{"formula": "amorphous In3GaZn2O8 with an amorphous Al2O3 overlayer", "case": "Ga atom (bonded to 3 O at 1.78 to 1.81 Å and 1 F at 1.90 Å; bonded to the added F; 0.9 Å into the amorphous In3GaZn2O8 from the interface) at an O vacancy with added F (charge +1; 1.2 Å into the amorphous In3GaZn2O8 from the interface) in a stack", "xc": "HSE06 hybrid DFT", "remark": "one small model of the interface", "IAO atomic charge of gallium in the electronic ground state [e]": 1.19}
{"formula": "HfO2(-111) (monoclinic, hydroxylated, terminal OH 2.3/nm², bridging OH 2.3/nm²)", "case": "band of the skeletal bend at C bonded to three C and Ru (2 modes per cell) at the reacting site after the step O-H* + Ru(EtCp)(dmpd) → O-Ru(EtCp)* + Hdmpd (dmpd = 2,4-dimethylpentadienyl), 1.3 nm² cell", "xc": "r2SCAN+rVV10", "remark": "such values missed their lab check in r2SCAN+rVV10; the product may have lower forms", "intensity-weighted average harmonic wavenumber [cm-1]": 621, "harmonic frequency with H replaced by D [cm-1]": 553}
{"formula": "a single Zr adatom on Ru(0001), with a full layer of H in fcc hollows", "xc": "r2SCAN+rVV10", "remark": "this method missed its lab check on metal adatoms", "energy change on adsorbing an isolated atom on the surface (negative if bound) [eV]": -6.024}
{"formula": "β-Si3N4(0001) with 6.0 OH and 6.0 NH per nm²", "case": "band of the bend of OH bonded to Si (mixed with the antisymmetric Si-N stretch of NH bonded to two Si; Si-O stretch of OH bonded to Si; 9 modes per cell), 1.5 nm² cell", "xc": "r2SCAN+rVV10", "remark": "such values missed their lab check in r2SCAN+rVV10", "intensity-weighted average harmonic wavenumber [cm-1]": 996}